First-principles data

Calculations on RbIrS2 (space group R-3m) with GGA-PBEsol yield an energy of formation of -0.8 eV/atom.
With LDA, we obtain for ZnRbAs (space group P63/mmc) a bulk modulus of 39 GPa.